Calculated properties

Cu2ZnGeO4 in P2/m; r2SCAN; K_0: 164 GPa
BaSe2 in I4/mcm; r²SCAN+rVV10; K_0: 42 GPa